Calculated properties

With r2SCAN, we obtain for Nb2C (space group P-3m1) an average DOS within approximately ±0.4 eV of the Fermi level of 0.407 states/eV per atom. Calculations on a neutral Hf vacancy (V_{Hf}) (11-fold site) in Hf6SiBi2 (space group P31m, trigonal) (27-atom supercell) with r2SCAN yield an average DOS within approximately ±0.4 eV of the Fermi level of 0.400 states/eV per atom. With PBEsol, we obtain for a neutral Hf vacancy (V_{Hf}) in HfZrC (space group P3m1, trigonal) (27-atom supercell) an average DOS within approximately ±0.4 eV of the Fermi level of 0.780 states/eV per atom. With r2SCAN, we obtain for RuIrCu2Al8 (space group P422) an average DOS within approximately ±0.4 eV of the Fermi level of 0.400 states/eV per atom. With PBEsol, we obtain for a Ba substitutional on La (Ba_{La}) (next to 12 Ge) in La2IrGe3 (space group P6/mmm, hexagonal) (substituted fraction x = 1/8) an average DOS within approximately ±0.4 eV of the Fermi level of 0.473 states/eV per atom. Calculations on a neutral Ge vacancy (site 3 of 5) in SnGe3 (space group C2) (36-atom cell) with mBEEF yield an average DOS within approximately ±0.4 eV of the Fermi level of 0.193 states/eV per atom. Calculations on AsSb5 (space group Cm, monoclinic) with rev-vdW-DF2 yield an average DOS within approximately ±0.4 eV of the Fermi level of 0.225 states/eV per atom. With HSE06, we obtain for a P substitutional on Te (P_{Te}) in ScPd5Te (space group P4/mmm, tetragonal) (substituted fraction x = 1/4) an average DOS within approximately ±0.4 eV of the Fermi level of 0.241 states/eV per atom.